{"compound": "In5Ga2AlN8", "space_group": "P3m1, trigonal", "method": "DFT-PBEsol", "calculated band gap [eV]": 0.2}
{"compound": "LaZnGa3", "space_group": "I-4m2, tetragonal", "system": "under +5.4% shear between [100] and [001]", "method": "DFT (LDA)", "calculated band gap [eV]": 0.0}
{"compound": "LaAu2Hg2", "space_group": "I4/mmm, tetragonal", "method": "WC", "calculated band gap [eV]": 0.0}
{"compound": "SrCaIrAuIn4", "space_group": "P1, triclinic", "system": "ε_biax = +1% in the (001) plane", "method": "HSE12", "calculated band gap [eV]": 0.0}
{"compound": "CaAuBi", "space_group": "P63mc", "system": "+3% biaxial strain in the (0001) plane", "method": "DFT (LDA)", "calculated band gap [eV]": 0.0}
{"compound": "ZrInAl2", "space_group": "P4/mmm, tetragonal", "method": "DFT (LDA)", "calculated band gap [eV]": 0.0}
{"compound": "C13H6F4O4Te", "space_group": "P212121, orthorhombic", "method": "DD-RSH-CAM", "calculated band gap [eV]": 4.6}
{"compound": "LaPdAuSn2", "space_group": "P4/nmm, tetragonal", "system": "uniaxially strained by +1.5% along [110]", "method": "DFT-r2SCAN", "calculated band gap [eV]": 0.0}
{"compound": "CuPN2", "space_group": "I-42d", "system": "-2.4% uniaxial strain along [001]", "method": "DFT-PBEsol", "calculated band gap [eV]": 1.7}
{"compound": "Sr3In2O6", "space_group": "I4/mmm", "system": "-1.5% biaxial strain in the (001) plane", "method": "DFT-r2SCAN", "calculated band gap [eV]": 1.5}
{"compound": "Sr2TeCl2", "space_group": "R-3m, rhombohedral", "method": "r2SCAN+D3(BJ)", "calculated band gap [eV]": 3.1}
{"compound": "InSc3N4", "space_group": "R3m, rhombohedral", "system": "+3.6% (0001) biaxial strain, out-of-plane dimension fixed", "method": "DFT-HSE06", "calculated band gap [eV]": 2.5}
{"compound": "KAcCl4", "space_group": "R-3m, rhombohedral", "method": "DFT-HSE06", "calculated band gap [eV]": 6.7}
{"compound": "Sn2Ge3C", "space_group": "P3m1", "method": "mBEEF", "calculated band gap [eV]": 0.0}
{"compound": "InAl3S4", "space_group": "P63mc, hexagonal", "method": "N12-SX", "calculated band gap [eV]": 2.3}
{"compound": "Al7P5As2", "space_group": "R3m, rhombohedral", "method": "DFT-HSE06", "calculated band gap [eV]": 1.9}
{"compound": "LaMnSb2", "space_group": "P4/nmm, tetragonal", "system": "cell parameters taken from YMnSb2", "method": "DFT-HSE06", "calculated band gap [eV]": 0.0}
{"compound": "CaPb2O5", "space_group": "P-1", "method": "DFT (LDA)", "calculated band gap [eV]": 0.5}
{"compound": "WCo3", "space_group": "Pm-3n, cubic", "system": "collinear AFM, moments changing sign from one (111) plane to the next", "method": "v2-sregTM", "calculated band gap [eV]": 0.0}
{"compound": "RbCuScF6", "space_group": "P312, trigonal", "method": "DFT-HSE06", "calculated band gap [eV]": 0.0}
{"compound": "C4H5N3O2", "space_group": "P1, triclinic", "system": "uniaxially strained by -2% along [010]", "method": "HSE06+D3", "calculated band gap [eV]": 3.4}
{"compound": "LiCdInTe2Se", "space_group": "Cm", "method": "DFT-HSE06", "calculated band gap [eV]": 2.0}
{"compound": "Na2NbVS4", "space_group": "P-6m2", "method": "DFT (LDA)", "calculated band gap [eV]": 0.4}
{"compound": "Sn3S4Te2", "space_group": "P3m1, trigonal", "system": "ε_biax = -1% in the (0001) plane", "method": "HSE06+D3(BJ)", "calculated band gap [eV]": 0.0}